{"compound": "Zn2HgMgTe4", "space_group": "P-4m2", "system": "same cell size and shape as CdHgZn2Te4", "method": "DFT-PBEsol", "remark": "without LO-TO splitting", "highest phonon wavenumber at q = 0 (without LO–TO splitting) [cm^-1]": 278}
{"compound": "GaPbO3", "space_group": "P-31m", "method": "DFT-r2SCAN", "remark": "without LO-TO splitting", "highest phonon wavenumber at q = 0 (without LO–TO splitting) [cm^-1]": 662}
{"compound": "nickel metasilicate", "space_group": "R-3", "system": "under uniaxial strain of -2.25% in the [0001] direction", "method": "DFT-r2SCAN", "remark": "without LO-TO splitting", "highest phonon wavenumber at q = 0 (without LO–TO splitting) [cm^-1]": 804}
{"compound": "SrCs2F4", "space_group": "I4/mmm", "method": "DFT-HSE06", "remark": "without LO-TO splitting", "highest phonon wavenumber at q = 0 (without LO–TO splitting) [cm^-1]": 346}
{"compound": "PdHfGe2", "space_group": "P4/mmm", "method": "N12", "remark": "without LO-TO splitting", "highest phonon wavenumber at q = 0 (without LO–TO splitting) [cm^-1]": 213}
{"compound": "Ga2Se2Te", "space_group": "I41md", "system": "-1.5% biaxial strain in the (110) plane", "method": "PET-MAD-S 1.6 (machine-learned potential)", "remark": "without LO-TO splitting", "highest phonon wavenumber at q = 0 (without LO–TO splitting) [cm^-1]": 287}
{"compound": "In2NiAgAu2", "space_group": "C2", "method": "MACE-MPA-0 (machine-learned potential)", "remark": "without LO-TO splitting", "highest phonon wavenumber at q = 0 (without LO–TO splitting) [cm^-1]": 175}
{"compound": "Cu2MgSiSe4", "space_group": "I-42m", "method": "MACE-MPA-0 (machine-learned potential)", "remark": "without LO-TO splitting", "highest phonon wavenumber at q = 0 (without LO–TO splitting) [cm^-1]": 377}